r²SCAN gives a neutral Sn vacancy in Ti6GaSn2 in P31m (27-atom cell, from the pure elements) a formation energy E_f of 3.8 eV. MACE-MPA-0 (machine-learned potential) predicts that a neutral O interstitial (O_i) in orthorhombic Cs2ZrSe3 in Cmcm (relative to the pure elements, supercell of 24 atoms) has a formation energy E_f of -1.6 eV. WC gives a neutral Te vacancy (V_Te) (site 2 of 3) in monoclinic ordered ZnS0.625Te0.375 in Cm (relative to the pure elements, supercell of 32 atoms) (remark: doubtful: it includes the strain energy of another functional's geometry) a formation energy E_f of 2.8 eV. rMS-RPBEl predicts that a neutral C vacancy (V_C) (site 4 of 4) in orthorhombic ZrSi2C3 in Pmm2 (relative to the pure elements, supercell of 48 atoms) (remark: doubtful: it includes the strain energy of another functional's geometry) has a formation energy E_f of 3.4 eV.